Computed values

Sn2SSe (space group R-3m), at 2 GPa
functional: PBE+SOC
calculated lowest direct band-gap energy E_dir: 0.198 eV

GeSb₂S₄ (space group R3m)
functional: rVV10
calculated lowest direct band-gap energy E_dir: 0.240 eV